low-density non-crystalline InGaZnO₄ (mass density 4.75 g/cm³), O atom (bonded to 2 In and 1 Ga; 3.06 Å from the defect) at an O vacancy holding one H (charge -1; as H on metal; the missing O was bonded to 1 In, 2 Ga and 1 Zn; nearest metals Ga at 1.9 Å, Ga at 2.2 Å, In at 2.3 Å, Ga at 2.9 Å and Zn at 3.0 Å)
functional: r2SCAN
remark: such values missed their lab check; a learned potential made the glass; metals trap two of the electrons, and in HSE06 such forms are almost never as stable as charge +1
quadrupole coupling C_Q of ¹⁷O: 6.23 MHz
field-gradient asymmetry η: 0.27